{"formula": "CaHf15O31", "sg": "P1", "xc": "r²SCAN", "density-of-states mass of conduction electrons [mₑ]": 3.3, "Nc at 300 K [cm⁻³]": 1.5e+20, "ΔE to next CB [eV]": 0.83, "hole effective mass mh* [mₑ]": 3.8, "hole DOS effective mass [mₑ]": 5.4, "NV (300 K) [cm⁻³]": 3.1e+20}
{"formula": "Sr5Ca3Mn5Ti3O24", "sg": "P1", "xc": "HSE", "calculated min. direct gap [eV]": 2.07}
{"formula": "Sr2CrTaO6", "sg": "Fm-3m", "xc": "r2SCAN+U", "elastic stiffness constant C11 [GPa]": 361, "elastic stiffness constant C12 [GPa]": 93.1, "elastic stiffness constant C44 [GPa]": 104}
{"formula": "Cs3AgSe", "sg": "P21/m", "xc": "r2SCAN+rVV10", "electron effective mass at 6° from the a axis [mₑ]": 1.2, "effective electron mass m*e (⊥ to that direction) [mₑ]": 0.64}
{"formula": "ScHf7Zr2", "sg": "Cmmm, No. 65", "xc": "r²SCAN", "3d-projected electron count per Sc site in the occupied bands": 1.8, "mean energy of the filled scandium 3d states measured from the Fermi level [eV]": -1.23, "5d-projected electron count per Hf site in the occupied bands": 3.0, "mean energy of the filled hafnium 5d states measured from the Fermi level [eV]": -1.48, "4d-projected electron count per Zr site in the occupied bands": 3.3, "mean energy of the filled zirconium 4d states measured from the Fermi level [eV]": -1.55}
{"formula": "Zr3NiRh2Ga3", "sg": "P-62m, No. 189", "xc": "r²SCAN", "EFG tensor eigenvalue Vzz for Zr [×10²¹ V/m²]": 4.51, "zirconium electric field gradient (EFG) asymmetry parameter": 0.22, "magnitude of the Zr quadrupole coupling constant [MHz]": 19.2, "position of the highest-frequency peak in the zirconium NQR spectrum [MHz]": 5.70, "EFG tensor eigenvalue Vzz for Ni [×10²¹ V/m²]": 3.22, "nickel electric field gradient (EFG) asymmetry parameter": 0.00}
{"formula": "Cs5PaF9", "sg": "Cmc2_1, No. 36", "xc": "r²SCAN", "E_hull [meV/atom]": 0.0, "cohesive energy [eV/atom]": 4.56, "crystal density [g/cm³]": 5.13, "SOC-corrected formation energy [eV/atom]": -3.382}
{"formula": "ScRhGe", "sg": "P4/nmm, No. 129", "xc": "r²SCAN", "interband imaginary permittivity ε″ at 0.5 eV": 45, "interband imaginary permittivity ε″ at 0.75 eV": 33, "interband imaginary permittivity ε″ at 1 eV": 25, "interband imaginary permittivity ε″ at 1.25 eV": 25, "interband imaginary permittivity ε″ at 1.5 eV": 17, "interband imaginary permittivity ε″ at 2 eV": 18}
{"formula": "Ag3TaS4", "sg": "Pmn2_1, No. 31", "xc": "r²SCAN", "mean Bader basin volume V_Bader of Ag [Å3]": 21.9, "mean Bader basin volume V_Bader of Ta [Å3]": 14.9, "mean Bader basin volume V_Bader of S [Å3]": 26.8}
{"formula": "Ca2TeI2", "sg": "R-3m, No. 166", "xc": "r2SCAN+rVV10", "mean Bader basin volume V_Bader of Ca [Å3]": 14.6, "mean Bader basin volume V_Bader of Te [Å3]": 49.0, "mean Bader basin volume V_Bader of I [Å3]": 52.7}
{"formula": "Cu6TaVS8", "sg": "P-4m2, No. 115", "xc": "r²SCAN", "ab-plane hole mass [mₑ]": 0.97, "effective hole mass along the crystallographic c axis [mₑ]": 0.88}
{"formula": "TiTa2Rh9", "sg": "P4/mmm, No. 123", "xc": "r²SCAN", "total DOS at the Fermi energy calculated with SOC [per eV per atom]": 0.52, "E_coh (SOC) [eV/atom]": 6.24}
{"formula": "Tl2CoCl4", "sg": "P2_1/m, No. 11", "xc": "r2SCAN+U+rVV10", "Co-projected spin moment magnitude from a calculation with spin-orbit coupling [Bohr magnetons]": 2.56}
{"formula": "LaYNi2Si4", "sg": "Amm2, No. 38", "xc": "r²SCAN", "partial DOS of La 5d states at EF per eV and La atom": 0.47, "partial DOS of La 4f states at EF per eV and La atom": 0.082, "partial DOS of Y 4d states at EF per eV and Y atom": 0.46, "partial DOS of Ni 3d states at EF per eV and Ni atom": 0.35, "partial DOS of Si 3p states at EF per eV and Si atom": 0.21}
{"formula": "Sr2CaAu4Sn3", "sg": "P-4m2, No. 115", "xc": "r²SCAN", "average interband dielectric loss factor ε″ over the 800–2500 nm band": 25}
{"formula": "ZnSe2O5 (zinc diselenite)", "sg": "C2/c, No. 15", "xc": "r²SCAN", "density-of-states mass of conduction electrons [mₑ]": 1.8, "Nc at 300 K [cm⁻³]": 5.9e+19, "ΔE to next CB [eV]": 0.58, "hole effective mass mh* [mₑ]": 2.3, "hole DOS effective mass [mₑ]": 3.8, "NV (300 K) [cm⁻³]": 1.9e+20}
{"formula": "SrV4O9", "sg": "P4/n, No. 85", "xc": "r2SCAN+U", "magnitude of the V quadrupole coupling constant [MHz]": 8.67, "position of the highest-frequency peak in the vanadium NQR spectrum [MHz]": 1.78}
{"formula": "Ti5Co4Rh", "sg": "P4/mmm, No. 123", "xc": "r²SCAN", "EFG tensor eigenvalue Vzz for Rh [×10²¹ V/m²]": -2.87, "rhodium electric field gradient (EFG) asymmetry parameter": 0.00}
{"formula": "CaRhIr", "sg": "Imma, No. 74", "xc": "r²SCAN", "interband imaginary permittivity ε″ at 3 eV": 10, "interband imaginary permittivity ε″ at 5 eV": 5.4}
{"formula": "HgCrSbCl6", "sg": "P312, No. 149", "xc": "r2SCAN+U+rVV10", "average spin moment per Cr atom including induced moments [Bohr magnetons]": 3}
{"formula": "Ni2GeSe4", "sg": "Pnma, No. 62", "xc": "r²SCAN", "cell volume per atom [A^3/atom]": 20.3}
{"formula": "NiIr5Ga6", "sg": "P2/m, No. 10", "xc": "r²SCAN", "minimum Ir–Ga interatomic distance [Å]": 2.59, "minimum Ni–Ga interatomic distance [Å]": 2.59}
{"formula": "RbScGeS3", "sg": "P2_1/m, No. 11", "xc": "r2SCAN+rVV10", "cell volume per atom [A^3/atom]": 25.3}
{"formula": "Cr2MnGa", "sg": "Imm2, No. 44", "xc": "r²SCAN", "mean Bader basin volume V_Bader of Cr [Å3]": 13.0, "mean Bader basin volume V_Bader of Mn [Å3]": 13.8, "mean Bader basin volume V_Bader of Ga [Å3]": 16.4}